First-principles data

trigonal ordered Rb1.5K0.5BeF4 (P-3m1, #164) was studied in r2SCAN shifted to the HSE06 gap, where its lowest photon energy with direct absorption coefficient α_dir ≥ 1 μm⁻¹ equals 9.27 eV, its computed onset energy in excess of the band gap E_g equals 0.57 eV, its lowest photon energy with direct absorption coefficient α_dir ≥ 10 μm⁻¹ equals 10.04 eV, its α_direct at λ = 589 nm equals 0.00 per μm and its ideal solar cell efficiency for a 0.5 μm thick absorber with direct absorption only equals 0.0 %.
orthorhombic ordered Cs0.5Li0.5AcS2 (Cmcm, #63) was studied in r2SCAN+rVV10 shifted to the HSE06 gap, where its lowest photon energy with direct absorption coefficient α_dir ≥ 1 μm⁻¹ equals 3.57 eV, its computed onset energy in excess of the band gap E_g equals 0.51 eV, its lowest photon energy with direct absorption coefficient α_dir ≥ 10 μm⁻¹ equals 4.25 eV, its α_direct at λ = 589 nm equals 0.00 per μm and its ideal solar cell efficiency for a 0.5 μm thick absorber with direct absorption only equals 1.1 %.